A C atom (bonded to 2 N, and to Si of the surface) of intact adsorbed 1,3-dimethylimidazol-2-ylidene on amorphous SiO2 with 4.1 OH per nm² (coverage 0.69 per nm²) was studied in r2SCAN on r2SCAN+rVV10 geometries (remark: one small patch, and a learned potential made the glass; the surface is metastable, as it has a lower form; at best metastable, as a reacted form is lower), where its ground-state partial charge on C from Bader analysis equals 0.66 e, its Bader charge of C with the core hole (hole charge included) equals -0.21 e and its Bader electrons gained by the adsorbate upon core-hole creation (overestimates the charge transfer) equals 0.16.